First-principles data

We ran PBEsol+D3 on a (100) slab of tetragonal Hg4MgSTe4 (I-4m2) (4.5 Å thick layer) (remark: doubtful: it includes the strain energy of another functional's geometry) and found that its surface energy is 0.4 J/m2. We ran DFT-r2SCAN on a neutral Pt vacancy defect in orthorhombic PtCo6Ir (Pmmm) (32-atom cell, chemical potentials of the pure elements) (remark: doubtful: it includes the strain energy of another functional's geometry) and found that its defect formation energy is 1.2 eV. When a (010) slab of monoclinic Zn3HgCdTe5 (Cm) (8.8 Å thick layer) is calculated with HSE12s (remark: doubtful: it includes the strain energy of another functional's geometry), the surface energy is 0.2 J/m2. When an Al dopant on a W site (site 2 of 2) in monoclinic WO3 (P2_1/c) (substituted fraction x = 1/8) is calculated with DFT-PBEsol, the net spin moment of the cell is 3 μB. When a sheet of Hf3TiS4Se4 (Pm) (2 layers) is calculated with r²SCAN+D3(BJ), the cleavage energy is 0.4 J/m2. When a (10-10) slab of hexagonal Ni3CoNb2 (P6_3/mmc) (4.1 Å thick layer) is calculated with DFT-HSE06, the theoretical band gap is 0.0 eV. When a Pd dopant on an Al site in B8 AlP (substituted fraction x = 1/24) is calculated with DFT-HSE06, the substitution energy is 0.5 eV. We ran DFT-r2SCAN on a N dopant on an O site (6-fold site) in orthorhombic CoLa2O4 (Cmce) (substituted fraction x = 1/16) and found that its lattice constant a is 5.379 Å, its lattice constant b is 12.83 Å, its lattice constant c is 5.458 Å, its mean distance from the doped site to its 2 nearest neighbours is 1.811 Å and its change in volume per atom is -1.463 %.